First-principles data

1. interstitial H near the a-Al2O3/a-InGa3Zn2O8 interface, 4.1 Å into the amorphous Al2O3 from interface 2, bonded to 1 O at charge +1, bonded to 2 Al at charge -1: HSE06 (remark: one site in one model; one charge is only metastable; its depth differs with its charge; this method missed its lab check) +1/-1 CTL referenced to the VBM of amorphous InGa3Zn2O8 3.65 eV, trap level (+1/-1) below E_C of a-InGa3Zn2O8 -0.78 eV, +1/-1 CTL referenced to the VBM of amorphous Al2O3 3.34 eV, trap level (+1/-1) below E_C of a-Al2O3 2.10 eV
2. O vacancy in the vicinity of the a-InGa3Zn2O8/a-HfO2 interface, 6.3 Å into the amorphous InGa3Zn2O8 from interface 1: HISS (remark: one site in one model; a metastable level in HSE06; the glass itself may hold the carrier; a nearby site is lower; a lower state of another sort isn't counted; a lower structure may be missing; the same calculation in HSE06 missed its lab check) +2/+1 CTL referenced to the VBM of amorphous InGa3Zn2O8 3.27 eV